binary-encounter-Bethe (BEB) theory on G0W0 levels//ωB97X-D3(BJ) run on gaseous PhCN, name: benzonitrile (remark: not checked against measurements) finished: electron energy at the peak of the ionization cross section = 76 eV
DFT-r2SCAN run on monoclinic hafnium dioxide (space group P2_1/c), silicon–tungsten defect pair (Si_Hf–W_Hf), spin-polarized, total moment 1 μB at charge state -1 and 2 μB at charge state -2, not the lowest-energy structure but a metastable one at charge state -2 (remark: may be a broken-symmetry spin state; the host also self-traps holes; such values missed their lab check) finished: emission width at 0 K (hole capture at charge -2) = 0.54 eV
r²SCAN + T-matrix run on carbon (space group Fd-3m), interstitial zinc (Zn_i), -1 charge state with 1 unpaired e⁻ (remark: not checked against measurements; leaves out scattering by the defect's spin or reorientation) finished: lowest resonant phonon-scattering frequency (sharp or broad, from the scattering phase shifts) = 6.9 THz
rev-vdW-DF2//r²SCAN+rVV10 run on initially uncovered monoclinic-phase WO3 (001) facet following adsorption of 1.8 HCl per square nanometre, removal of one surface atom as WO2Cl2(g), A = 1.08 nm² per surface cell (remark: not checked against measurements; an upper bound) finished: removal energy (at the easiest site found, with any ligands taken from the surface) = 3.80 eV
DFT-PBEsol run on Sb on an interfacial Si site (coincidence interface, Si-terminated NiSi2(111) / Ta-terminated WC-type TaN(0001)), interfacial solute density of one atom per 0.88 nm², 7:12 surface cells in coincidence at 10.9°, TaN side strained by -1% and -1% (remark: not checked against measurements; an idealized interface, with no sites tried inside the TaN) finished: segregation energy from a substitutional site in bulk NiSi2 (negative if bound) (most stable site) = -0.80 eV
DFT-HSE06 run on rutile titanium(IV) oxide, chromium incorporated on the titanium sublattice (Cr_Ti), charge +1, spin 1/2, about C1 symmetry, nucleus: O with 1 Cr at 1.84 Å and 2 Ti at 2.00 to 2.07 Å, 1.84 Å from the atom with the most spin finished: net p spin on the atom (in its PAW sphere) = -0.015 electrons
DFT-r2SCAN run on hydrogen at the coincidence-lattice interface of copper (111) with the nitrogen-terminated (0001) face of WC-type TaN, interfacial solute density of one atom per 0.66 nm², 4:3 surface cells in coincidence at 30°, TaN side strained by -0.6% and -0.6% (remark: this method missed its lab check; an idealized interface, with no sites tried inside the TaN; the fracture surfaces are metastable) finished: Rice-Wang change in the work of separation per solute atom (negative if embrittling) (solute on the TaN fracture surface) = -1.09 eV, change in the work of separation per area (solute on the TaN fracture surface) = -0.26 J/m²
RPBE//r²SCAN+rVV10 run on H-covered 4H-SiC(11-20), reaction SiH2Cl2(g) + H* → SiH2Cl* + HCl(g) (exchange with a surface group; the molecule's Si atom gives one of its own H atoms to the leaving group, and takes the surface's) at a surface Si atom, 1.07 nm² cell (remark: not checked against measurements) finished: adsorption energy before reaction (negative if bound) = 0.16 eV, reaction energy (from the separated reactants to the separated products) = 1.25 eV, reaction energy (from the separated reactants to the adsorbed products, before desorption) = 1.26 eV, desorption energy of the gaseous product = -0.02 eV
DFT-HSE06 run on MgZnO2 (space group Pmc2_1), boron incorporated on the oxygen sublattice (B_O), ordered alloy, 2a site coordinated by 2 Mg and 2 Zn at an average distance of 1.98 Å finished: distance from the B atom to its nearest neighbour, O (charge +1) = 1.37 Å, displacement of the B atom from the lattice site (charge +1) = 2.42 Å
r²SCAN+rVV10 run on (001)-oriented polar orthorhombic HfO2 (space group Pca2_1) between short-circuited (110)-oriented chromium electrodes, 8 cation planes thick, bcc Cr strained to fit the film, abrupt single-domain model, polarization counted from cubic fluorite, at the interface that the polarization points away from (remark: not checked against measurements; the electrode is strained by up to 5.4%) finished: distance from the film's outermost cations to the electrode's first plane = 2.68 Å, buckling of the electrode's first plane = 0.27 Å, Bader charge of the nearer half of the electrode = 3.79 e/nm², mean Bader charge of the film's outermost O = -1.29 e, greatest height of the film's O beyond its outermost cations = 1.52 Å
r²SCAN with a full core hole run on amorphous In-Ga-O with In:Ga = 1:5, O atom (neighbours Ga at 1.84 Å (which has 4 O), Ga at 1.88 Å (6 O), Ga at 1.98 Å (6 O)), quenched sample #3, defects: none, rearranged to lower energy, broadening: 1 eV, energy calibration: measured ZnO peak (remark: such values missed their lab check; a learned potential made the glass) finished: onset of the O K-edge absorption (where the cross-section reaches 0.25 Mb) = 532.70 eV, centroid of the O K-edge absorption (over 528 to 548 eV) = 539.23 eV, peak energy of the O K-edge absorption (1st of 2 peaks) = 535.0 eV, peak energy of the O K-edge absorption (2nd of 2 peaks) = 540.0 eV
optB88-vdW//rev-vdW-DF2 run on CH2C(ads) → CHC(ads) + H(ads) on NiSi(010) (Ni/Si termination, b < a < c) (remark: not checked against measurements) finished: reaction energy (each species adsorbed separately) = 0.68 eV
transition-state theory on RPBE//r²SCAN+rVV10 run on amorphous SiO2 at a free-OH density of 1.4 nm⁻², ligand transfer O* + SOBr2 → O-SOBr* + Br*, which hands Br to a top Si atom (originally bonded to 4 O), A = 1.45 nm² per surface cell (remark: not checked against measurements; a lower path may exist; one patch of a glass that a learned potential made; the barrier may be largely the molecule's release from another site; the site is in a strained three-membered ring; the surface is metastable, as it has a lower form) finished: log10 of the rate of crossing the barrier in s⁻¹ (from the gas at 1 Torr, per free site, 150 °C) = -25.6, log10 of the rate of crossing the barrier in s⁻¹ (from the gas at 1 Torr, per free site, 250 °C) = -20.7, log10 of the rate of crossing the barrier in s⁻¹ (from the gas at 1 Torr, per free site, 350 °C) = -17.4
PBE0-D3(BJ)/SMD//B3LYP-D4 run on the aqueous cleavage of the Y-O bond of YF2(H2O)-OY(OH)2(H2O) (a cluster model of Y2O3) by H2O2 (keeping its O-O bond), 3 further explicit waters, etchant at 1 mol/L, a path on which the metal first binds the new group (remark: this method missed its lab check; the metal has fewer neighbors than in many solids, so may react far more easily than its film; the metal may hold too few waters; ωB97M-V's barriers on metals are below measured ones; forms with a further bridge, which can be much lower, were left out) finished: Gibbs energy barrier at 25 °C (largest rise from the reactants or any minimum reached first) = 37.0 kJ/mol, log10 of the Eyring rate per bond in s⁻¹ (25 °C, 1 mol/L of etchant) = 6.3
PW6B95-D3(BJ)//ωB97X-D3(BJ) run on reactant complex (RC) of the oxidative addition Ru(CO)3(g) + PH3(g) → RuH(PH2)(CO)3(g), multiplicity: singlet (remark: not checked against measurements) finished: enthalpy at 298 K relative to the separated reactants = -150.8 kJ/mol
transition-state theory on rev-vdW-DF2 with r²SCAN+rVV10's prefactor run on isolated Ag atom on the clean (10-10) surface of wurtzite-phase ZnO (remark: the same calculation in r2SCAN+rVV10 missed its lab check on barriers; only a scale, as the barrier is under 3 kT) finished: rate per path of hopping in the easiest direction (25 °C) = 1.7e+11 s⁻¹, rate per path of hopping in the easiest direction (100 °C) = 2.4e+11 s⁻¹, rate per path of hopping in the easiest direction (250 °C) = 3.7e+11 s⁻¹, rate per path of hopping in the easiest direction (400 °C) = 4.6e+11 s⁻¹
PBEsol on rescaled r²SCAN geometries run on hafnium(III) nitride (space group Fm-3m), freestanding 0.62-nm-diameter nanowire oriented along the [100] direction, 12 atoms per unit cell, composition Hf6N6, T = 300 K, transport along the wire axis (remark: not checked against measurements) finished: ballistic conductance (Fermi level shifted by -0.2 eV) = 4.13 G₀, ballistic conductance (Fermi level shifted by -0.1 eV) = 4.89 G₀, ballistic conductance (Fermi level shifted by +0.1 eV) = 5.32 G₀, ballistic conductance (Fermi level shifted by +0.2 eV) = 5.94 G₀
rev-vdW-DF2 run on sublimation Fe2(ptac)4(OEt)2(s) → Fe2(ptac)4(OEt)2(g), molecular solid, space group: P-1, formula units per primitive cell: 1 (remark: this method missed its lab check on differences between like compounds; this functional's sublimation energies depend on the pseudopotentials) finished: static sublimation energy (no vibrations) = 176.2 kJ/mol, sublimation enthalpy at 298 K (estimated as the static energy minus 2RT) = 171.3 kJ/mol, energy to separate the crystal into unrelaxed molecules = 189.6 kJ/mol, energy change of a free molecule on relaxing from its shape in the crystal = -13.4 kJ/mol
DFT-r2SCAN run on In-doped Si (Fd-3m, 3.9×10²⁰ cm⁻³, 0.781 at.% substitutional In), without spin-orbit coupling, periodic arrangement of neutral dopant atoms, undoped bulk r2SCAN cell dimensions (remark: not checked against measurements) finished: calculated band gap of the undoped host = 0.779 eV
transition-state theory with Eckart tunneling on r²SCAN-D4//ωB97X-D3(BJ) run on the gas-phase ligand exchange Rh(hfac)(CO)2 + AlCl3 → RhCl(CO)2 + Al(hfac)Cl2, hfac: hexafluoroacetylacetonate (remark: not checked against measurements; in ωB97M-V at 300 °C it's limited by collisions, so only an upper bound; overstated, as the saddle lies below the reactants; the pair may be trapped as a complex) finished: log10 of the rate constant in cm³ molecule⁻¹ s⁻¹ (100 °C, high-pressure limit) = -9.7, log10 of the rate constant in cm³ molecule⁻¹ s⁻¹ (200 °C, high-pressure limit) = -9.6, log10 of the rate constant in cm³ molecule⁻¹ s⁻¹ (300 °C, high-pressure limit) = -9.9, log10 of the rate constant in cm³ molecule⁻¹ s⁻¹ (400 °C, high-pressure limit) = -10.6
DFT-PBEsol run on a single W adatom on Ir(111) under 3% of biaxial tension (remark: not checked against measurements) finished: hopping diffusion barrier in the easiest direction = 0.702 eV
DD-r²SCAN run on wurtzite gallium mononitride (space group P6_3mc), phosphorus–gallium defect pair (P_N–Ga_i), lowest formation energy configuration for each q (remark: not checked against measurements) finished: relaxation volume (charge +1, Fermi level at the valence band top) = 32.2 Å³, relaxation volume (charge +1, Fermi level at the conduction band bottom) = 38.2 Å³, slope of the formation energy with tensile biaxial strain in the (001) plane (charge +1, Fermi level at the valence band top) = -424 meV/%, slope of the formation energy with tensile strain under uniaxial stress along [100] (charge +1, Fermi level at the valence band top, minimum over orientations) = -202 meV/%, slope of the formation energy with tensile strain under uniaxial stress along [100] (charge +1, Fermi level at the valence band top, maximum over orientations) = -83 meV/%
PBEsol + harmonic transition-state theory on rescaled r²SCAN geometries and vibrations run on titanium disilicide (space group Cmcm), interstitial argon (Ar_i) diffusion, migration through the Si site with Ar kicking out its occupant, in the [001] direction of maximum diffusivity (remark: not checked against measurements; the lowest interstitial has a host atom off its site, which may take a high barrier to reach; the small cell strains the interstitial, raising its energy; the small cell strains the saddle, raising its energy; the barrier within one plane is at rougher settings; one saddle of the network is mostly a move of host atoms, with an assumed prefactor; one hop wasn't confirmed by a DFT saddle, so a barrier may be higher; a lower path may have been missed; most of the impurity would be trapped at vacancies, so a measured diffusivity would be lower; reaching this path from the most stable site may cost more) finished: log10 of the diffusivity in m²/s (100 °C) = -20.0, log10 of the diffusivity in m²/s (400 °C) = -14.1, log10 of the diffusivity in m²/s (800 °C) = -11.4, activation energy of diffusion (Arrhenius slope at 400 °C) = 0.97 eV, log10 of the diffusion prefactor D0 in m²/s (400 °C) = -6.9
r²SCAN+rVV10 run on wurtzite GaN alloyed with Be and Zr at 4.17% and 4.17% of the cation sites, respectively, fully relaxed, single Ga44Be2Zr2N48 SQS (remark: this method missed its lab check) finished: optical permittivity perpendicular to c = 5.49, optical permittivity along c = 5.66
DFT-HSE06 run on H interstitial in amorphous In-La-O (In:La = 5:1), EF at the CBM, referenced to ½H2 (remark: a learned potential made the glass; not checked against measurements) finished: standard deviation over sites of the formation energy (charge +1) = 0.31 eV, standard deviation over sites of the formation energy (charge -1, counting only the hydride at -1) = 0.35 eV
DFT-r2SCAN run on amorphous Ga-Zn-O with Ga:Zn = 1:5, Zn atom (neighbours O at 1.83, 1.88 and 1.90 Å; nearest metal Zn at 2.90 Å; 2.32 Å from the defect) at an O vacancy (charge +2; the missing O was bonded to 4 Zn; nearest metals Zn at 1.9 Å, Zn at 2.0 Å, Zn at 2.3 Å, Zn at 2.4 Å and Ga at 2.9 Å) (remark: not checked against measurements; a learned potential made the glass; without the cell's charged background, about 0.2 eV higher per unit of positive charge; with the core hole its sign may differ) finished: initial-state Zn 1s binding-energy shift (relative to its element's mean in the defect-free film) = 1.12 eV, initial-state Zn 1s binding-energy shift (relative to the same atom without the defect) = 1.32 eV
DFT-r2SCAN run on monoclinic zirconium oxide, oxygen–oxygen defect pair (O_i–O_i), charge +1, at a 3-fold site of O, C1 symmetry, atom: the defect's O with the shorter distance to its nearest O, with 1 O and 3 Zr as neighbours finished: single-atom (Einstein) wavenumber (stiffest axis, with all other atoms held) = 673 cm-1, single-atom (Einstein) wavenumber (middle axis, with all other atoms held) = 450 cm-1, single-atom (Einstein) wavenumber (softest axis, with all other atoms held) = 292 cm-1
optB88-vdW//rev-vdW-DF2 run on AlCl3 adsorbed on Al-terminated Al3Ta(110) with 17.2 × 10¹⁴ atoms/cm² of predeposited Al, lateral cell area: 1.4 nm² (remark: the same calculation in rev-vdW-DF2 missed its lab check on clean surfaces) finished: adsorption energy (negative if bound) = -1.22 eV, change in adsorption energy from the clean surface (positive if weaker) = 1.08 eV
PBE0-D3(BJ)//ωB97X-D3(BJ) run on gas-phase dissociation NbF5(PMe3) → NbF4(PMe3) + F (remark: not checked against measurements) finished: bond dissociation energy at 0 K = 5.24 eV
BEEF-vdW on rescaled rev-vdW-DF2 geometries run on outward H diffusion at the Si-terminated (10-11) facet of hexagonal MoSi2, 7 H adatoms per cell (9.8 per nm²), the least tightly bound one going from its lowest-energy absorbed state 2.15–4.3 Å deep to the lowest-energy one up to 2.15 Å deep, the rest staying on the surface (remark: not checked against measurements) finished: overall barrier (without zero-point energy) = 0.39 eV
DFT-r2SCAN run on zinc blende Zn0.67Mg0.33O with Sr on 4.17% of the cation sites, stress-free, one quasi-random Zn30Mg16Sr2O48 cell (remark: not checked against measurements) finished: lattice constant a = 4.590 Å
r²SCAN on r²SCAN+rVV10 geometries run on a free-standing (101) film of 8 cation layers cut from monoclinic (P21/c) Hf0.5Zr0.5O2, Hf and Zr in alternate planes, with 3 H2O taken up on each face per 41 Å² cell (remark: the same calculation in r2SCAN+rVV10 missed its lab check) finished: surface energy (mean of both faces, relative to the crystal and free H2O at 0 K) = 0.00 J/m2, energy change from the bare film (per H2O taken up, negative if favorable) = -1.515 eV